{"compound": "stack of MoSe2, WSe2 and WSe2 (bottom to top) in AbA BcB AbA stacking", "system": "atomic planes listed from the bottom, A/B/C for anions, layers strained to share one in-plane unit cell", "method": "optB86b-vdW", "remark": "not checked against measurements", "interlayer gap d between layers 1 and 2 from the bottom, measured between facing atomic planes [Å]": 3.184, "interlayer gap d between layers 2 and 3 from the bottom, measured between facing atomic planes [Å]": 3.198}